DFT results

PBEsol predicts that the band of the N-H stretch of hydrogen-bonded NH bonded to two Si (the lower in wavenumber of 2 such; one mode per cell) at the reacting site after the step N-H* + SiCl4 → N-SiCl3* + HCl on β-Si₃N₄(0001) with NH₂ and NH coverages of 6.0 and 6.0 nm⁻² (1.5 nm² per periodic cell) (remark: not checked against measurements; the product may have lower forms) has a per-cell infrared absorption intensity for light polarized normal to the surface of 190 km/mol.